First-principles data

Au3 Ga2 Pt1 (Cmc2₁, orthorhombic) by anisotropic Eliashberg theory in r2SCAN => r2SCAN superconducting critical temperature from the anisotropic Eliashberg equations 1.0 K
μ-Ta₇Ni₆ by anisotropic Eliashberg theory in r2SCAN => r2SCAN superconducting critical temperature from the anisotropic Eliashberg equations 1.1 K
Ni12 P7 Y2 (P-6, hexagonal) by anisotropic Eliashberg theory in r2SCAN => r2SCAN superconducting critical temperature from the anisotropic Eliashberg equations 0.2 K
Ga1 Hf2 Sb3 (P-4m2, tetragonal) by anisotropic Eliashberg theory in r2SCAN => r2SCAN superconducting critical temperature from the anisotropic Eliashberg equations 0.5 K